Calculated properties

[PBEsol on rescaled r2SCAN geometries] TiSi2 (Cmcm), free-standing 1.04 nm diameter [100] nanowire, 21 atoms per repeat, as Ti7Si14: Fermi-level DOS per atom = 0.437 states/(eV atom)